ωB97X-D3(BJ) gives the reaction of PtCl2(CO)2 with N2H4 to form Pt(NH2NH)Cl(CO)2 and HCl in the gas phase a length of the new platinum–nitrogen bond in the first reaction product of 1.97 Å, a Mayer bond order of the new Pt-N bond in the first product of 0.87, a first product's Hirshfeld charge on platinum of 0.33 e, a d(H–Cl) of the new bond in the second product of 1.28 Å and a Mayer bond order of the new H-Cl bond in the second product of 0.99.